Simulation summary

Cd3SSe2 (1 1 0) (Cmc21), 4.2 Å thick layer; LAK; ionization energy: 6.30 eV